Calculated properties

Formula & Symmetry & Method & Result \\
\hline
orthorhombic Ba$_{2}$Ni$_{2}$CuN$_{2}$ & Cmce & r²SCAN & avg. Bader charge (Ba) 1.26 e; avg. Bader charge (Ni) 0.06 e; avg. Bader charge (Cu) 0.22 e; avg. Bader charge (N) -1.43 e \\
RbSF5 & Pnma & r²SCAN & mean Bader atomic volume of rubidium 26.0 Å^3; mean Bader atomic volume of sulfur 10.2 Å^3; mean Bader atomic volume of fluorine 15.1 Å^3 \\
SnTaV2O8 & Cmmm & r²SCAN & mean atomic spin moment of vanadium including its induced spin density 1.5 μ_B \\
tetragonal Rb$_{2}$PoI$_{6}$ & I4/m & r²SCAN+rVV10 shifted to the HSE06 gap & calculated energy difference ΔE (absorption onset minus band gap) 0.18 eV; direct absorption edge (α = 10 μm⁻¹) 2.79 eV; α at 589 nm (direct transitions only) 0.00 per μm; photovoltaic efficiency limit of a 0.5 μm film from direct optical transitions 9.4 % \\
Ca2Pt4Ga3Sb & P-4m2 & r²SCAN & formation energy from the elements -0.9 eV per atom \\
monoclinic CaMnF$_{6}$ & C2/m & r²SCAN+U & electron band mass 5.70 mₑ \\
ScZr2 & Cmcm & r²SCAN & orbital-resolved DOS at E$_{F}$ for Sc 3d (eV⁻¹ per Sc atom) 0.90; orbital-resolved DOS at E$_{F}$ for Zr 4d (eV⁻¹ per Zr atom) 0.87 \\
HfTaZn4 & F-43m & r²SCAN & unscreened Drude plasma frequency ħω_p 2.87 eV; lowest bulk plasmon energy 15.45 eV; −ε′/ε″ (633 nm) 0.04; absorptance averaged over the solar spectrum in the opaque limit 44 %; luminous transmittance of a 10 nm thick film 29 %; average imaginary part of the interband relative permittivity (800–2500 nm) 42 \\
orthorhombic Ac$_{3}$O$_{4}$Br & Cmcm & r²SCAN shifted to the HSE06 gap & direct absorption edge (α = 1 μm⁻¹) 5.05 eV; calculated energy difference ΔE (absorption onset minus band gap) 0.77 eV; direct absorption edge (α = 10 μm⁻¹) 6.14 eV; α at 589 nm (direct transitions only) 0.00 per μm; photovoltaic efficiency limit of a 0.5 μm film from direct optical transitions 0.0 % \\
rhombohedral Ca$_{2}$YBiO$_{6}$ & R3 & r²SCAN & K/μ 2.06; compressional wave velocity 6.19 km s⁻¹; transverse speed of sound 3.36 km s⁻¹; v$_{m}$ 3.75 km s⁻¹; Θ$_{D}$ 461 K; minimum phonon thermal conductivity 1.2 W/(m K) \\
tetragonal Rb$_{3}$Na$_{2}$I$_{3}$Cl$_{2}$ & I4/mmm & r²SCAN+rVV10 shifted to the HSE06 gap & direct absorption edge (α = 1 μm⁻¹) 4.79 eV; calculated energy difference ΔE (absorption onset minus band gap) 0.05 eV; direct absorption edge (α = 10 μm⁻¹) 5.68 eV; α at 589 nm (direct transitions only) 0.00 per μm; photovoltaic efficiency limit of a 0.5 μm film from direct optical transitions 0.0 % \\
tetragonal Y$_{5}$Sc$_{4}$Ir$_{4}$ & I4/m & r²SCAN & modulus of rigidity 16.9 GPa; modulus of elasticity in tension 47.8 GPa; Poisson coefficient 0.41; crystallographic density D$_{x}$ 7.84 g/cm³; bulk modulus under hydrostatic loading 87.6 GPa; Ranganathan–Ostoja-Starzewski anisotropy index 0.85 \\